Calculated properties

Calculations on the (11-20) surface plane of WB2 (space group R-3m, rhombohedral) (4.5-Å-thick slab) with r2SCAN+SOC (remark: doubtful: it includes the strain energy of another functional's geometry) yield a γ_surf of 2.94 J m-2. With PBEsol, we obtain for the (001) surface plane of BaAuGe2 (space group Cmcm, orthorhombic) (6.7-Å-thick slab) a γ_surf of 0.86 J m-2. Calculations on the (110) surface plane of Fe4PtNi (space group Pmmm, orthorhombic) (6.2-Å-thick slab) with r2SCAN (remark: doubtful) yield a γ_surf of 2.07 J m-2. Calculations on the (110) surface plane of PdTl2F6 (space group Fm-3m, cubic) (6.0-Å-thick slab) with r2SCAN+SOC (remark: doubtful: it includes the strain energy of another functional's geometry) yield a γ_surf of 0.13 J m-2. Calculations on the (100) surface plane of CaTiIr2Ge (space group I-4m2, tetragonal) (8.1-Å-thick slab) with mBEEF (remark: doubtful: it includes the strain energy of another functional's geometry) yield a γ_surf of 1.48 J m-2. With PET-OMAD-S (machine-learned potential), we obtain for the (010) surface plane of Nb2C (space group Pnma, orthorhombic) (4.6-Å-thick slab) a γ_surf of 3.07 J m-2. Calculations on the (100) surface plane of orthorhombic perovskite NaOsO3 (10.7-Å-thick slab) with r2SCAN yield a γ_surf of 1.24 J m-2. With HSE06, we obtain for the (110) surface plane of CaLaPdAu (space group F-43m, cubic) (5.1-Å-thick slab) (remark: doubtful: it includes the strain energy of another functional's geometry) a γ_surf of 0.68 J m-2. With PBEsol, we obtain for the (10-10) surface plane of Ta2Ni3Zn (space group P63/mmc, hexagonal) (8.4-Å-thick slab) a γ_surf of 2.86 J m-2. Calculations on the (010) surface plane of Cs2Cd2OSe2 (space group C2/m, monoclinic) (8.7-Å-thick slab) with HSE06 yield a γ_surf of 0.34 J m-2. Calculations on the (100) surface plane of BaPd2P4 (space group I4/mmm, tetragonal) (10.2-Å-thick slab) with PET-OMat-S (machine-learned potential) yield a γ_surf of 0.50 J m-2. With r2SCAN+SOC, we obtain for the (100) surface plane of HfAu5 (space group C2/m, monoclinic) (4.4-Å-thick slab) (remark: doubtful: it includes the strain energy of another functional's geometry) a γ_surf of 1.12 J m-2.